Computed values

Q: What does PBE0-D3(BJ) on r²SCAN+rVV10 geometries give for the reaction As-As + H2O → As-OH + H-As of one molecule with one As-As bond in As₂Se₃ in the amorphous state (at one 2.57 Å bond picked for a low transition state and for a low product, with the attacked As bonded to 2 Se and 1 As, and the leaving As to 2 Se and 1 As at angles of 97° and 98° to the bond) (remark: not checked against measurements; a learned potential made the glass)?
A: The encounter complex energy relative to the infinitely separated molecule and glass is -0.33 eV.